Calculated properties

DFT (r2SCAN) run on RhNi₄Co₅ in P1 finished: field gradient Vzz (Rh) = -0.76 ×10²¹ V/m², field gradient's asymmetry (Rh) = 0.81
DFT (r2SCAN) run on nickel arsenic sulfide in P2₁/c finished: field gradient Vzz (Ni) = 2.05 ×10²¹ V/m², field gradient's asymmetry (Ni) = 0.45, quadrupole coupling size (Ni) = 8.02 MHz, highest NQR line (Ni) = 4.15 MHz, field gradient Vzz (As) = 19.7 ×10²¹ V/m², field gradient's asymmetry (As) = 0.38
r2SCAN+U run on double perovskite UCoSr₂O₆ finished: field gradient Vzz (Sr) = -4.41 ×10²¹ V/m², field gradient's asymmetry (Sr) = 0.47, quadrupole coupling size (Sr) = 32.5 MHz, highest NQR line (Sr) = 5.32 MHz, field gradient Vzz (Co) = 9.53 ×10²¹ V/m², field gradient's asymmetry (Co) = 0.16
DFT (r2SCAN) run on Sn₂Ni₉Ti in P4/mmm finished: field gradient Vzz (Ti) = 0.98 ×10²¹ V/m², field gradient's asymmetry (Ti) = 0.00, quadrupole coupling size (Ti) = 5.84 MHz, highest NQR line (Ti) = 1.25 MHz, field gradient Vzz (Sn) = 1.04 ×10²¹ V/m², field gradient's asymmetry (Sn) = 0.00